DFT results

PbH3Br (#36) was studied in HSE06+D3, where its theoretical min. direct gap equals 4.423 eV and its direction-averaged hole mass m_h (harmonic mean) equals 1.241 mₑ. Within optB88-vdW, CaWO4 (I41/a) (+1.5% uniaxial strain along [001]) is found to have a theoretical min. direct gap of 4.080 eV.